First-principles data

Crystal & Symmetry & Case & Theory & Result \\
\hline
TaZn & Cmme & - & DFT (r2SCAN) & N(E$_F$) with SOC 0.37 per eV per atom; atomisation energy per atom including spin-orbit effects 4.52 eV per atom \\
LiInP$_2$Se$_6$ & C2 & - & hybrid DFT (HSE06) & calculated band gap 2.0 eV \\
ZnTiW(PO$_4$)$_3$ & R3c & - & r²SCAN+U & 3p-projected electron count per P site in the occupied bands 1.0; DOS-weighted average of E − E$_{VBM}$ over occupied P 3p states -7.88 eV; 2p-projected electron count per O site in the occupied bands 5.0; DOS-weighted average of E − E$_{VBM}$ over occupied O 2p states -5.68 eV \\
AgIrSbO$_6$ & P-31c & - & hybrid DFT (HSE06) & calculated band gap 0.3 eV \\
MgZr$_6$Al & P4/mmm & - & DFT (r2SCAN) & shear modulus 51.0 GPa; modulus of elasticity 129 GPa; lateral contraction ratio ν 0.26; ρ 5.72 g cm⁻³; bulk modulus of elasticity 91.2 GPa; universal anisotropy 0.45 \\
V$_6$O$_{11}$F & P1 & - & r²SCAN+U shifted to the HSE06 gap & refractive index n at 48° from [010] (λ = 589 nm) 2.72; refractive index at 44° from [001] at a wavelength of 589 nm 3.00; refractive index n at 43° from [010] (λ = 589 nm) 3.26 \\
AgCd$_2$(PO$_4$)$_2$ & P-1 & - & DFT (r2SCAN) & m$_h$* along a 1.6 m_e \\
GaH$_2$(BH$_4$) & C2/c & - & r²SCAN+rVV10 & ratio of bulk modulus to shear modulus 1.65; longitudinal elastic wave velocity (v$_l$) 3.12 km/s; shear wave velocity 1.80 km/s; average sound speed v$_{avg}$ 2.00 km/s; Debye temperature 279 K; minimal lattice thermal conductivity (k$_{min}$) 0.82 W m-1 K-1 \\
KIrPtGe$_2$ & I-4m2 & - & DFT (r2SCAN) & plasma frequency 3.01 eV; root-mean-square Fermi velocity 6.11 ×10⁵ m/s; ρ$_{0λ}$ product 34.2 ×10⁻¹⁶ Ω m²; lowest free-carrier plasma energy 1.69 eV; ω$_p$,max 3.49 eV; resistivity scaling figure of merit ρλ for the best axis 26.5 ×10⁻¹⁶ Ω m² \\
Hf$_2$Ru$_5$B$_4$ & Pbam & - & DFT (r2SCAN) & Re ε$_r$ at 633 nm wavelength 18; imaginary part of the dielectric constant at a wavelength of 633 nm 19 \\
Eu(OH)Br & C2/m & - & DFT (r2SCAN) & Bader partial charge averaged over Eu sites 1.59 e; Bader partial charge averaged over O sites -1.34 e; Bader partial charge averaged over H sites 0.56 e; Bader partial charge averaged over Br sites -0.81 e \\
Ba$_2$Mg$_6$Sn$_3$ & P-62m & 119Sn nuclear gamma resonance (NGR) spectrum & DFT (r2SCAN) & isomer shift (IS) at the Sn site relative to CaSnO$_3$ or SnO$_2$ 1.89 mm/s; quadrupole splitting ΔE$_Q$ of Sn 0.58 mm/s; principal component of the electric field gradient at the tin site -6.95 ×10²¹ V/m²; electric field gradient asymmetry η at the tin nucleus 0.23 \\